First-principles data

Task: estimate the r2SCAN+rVV10 result for monoclinic GeIrSe in P21/c.
Answer: average volume per atom 17.8 Å³ per atom

Q: What does r2SCAN give for tetragonal CuPZr4 in I422?
A: The average volume per atom is 18.8 Å³ per atom.

Task: estimate the PBE result for NbRu2 in Immm.
Answer: average volume per atom 15.3 Å³ per atom

Task: estimate the r2SCAN result for tetragonal Ag2La2PdY4 in I4/mmm (no spin).
Answer: average volume per atom 27.3 Å³ per atom

Q: What does vdW-DF3-opt2 give for tetragonal strontium monofluoride (SrF) in P4/nmm?
A: The average volume per atom is 26.5 Å³ per atom.

Task: estimate the r2SCAN+rVV10 result for rhombohedral Ca2Li2S3 in R-3m.
Answer: average volume per atom 19.6 Å³ per atom

Q: What does r2SCAN+rVV10 give for K3BAs2 in C2/c?
A: The average volume per atom is 30.3 Å³ per atom.

Q: What does r2SCAN+rVV10 give for monoclinic SSeZr in P21/m?
A: The average volume per atom is 24.4 Å³ per atom.